Calculations on a neutral Hf vacancy in HfZrCN (#160) (28-atom cell) with DFT (PBEsol) yield a N(E) within ~0.4 eV of E_F of 0.171 states/eV per atom.
With DFT (PBE), we obtain for Nb substituting for Ir (site 1 of 2) in RuIr3O8 (Cmmm) (1 in 6) a N(E) within ~0.4 eV of E_F of 0.462 states/eV per atom.